Computed values

SevenNet-0 (machine-learned potential) gives La<sub>6</sub>Ga<sub>2</sub>BC (Cm) a G<sub>VRH</sub> of 9.10 GPa, a polycrystalline Young's modulus (Hill) of 25.17 GPa, a highest Gamma-point phonon wavenumber of the calculated cell of 319.4 cm⁻¹, an isotropic Poisson ratio (VRH) of 0.383, a longitudinal acoustic velocity (polycrystalline average) of 2.857 km/s and a speed of sound (shear waves, polycrystal) of 1.246 km/s.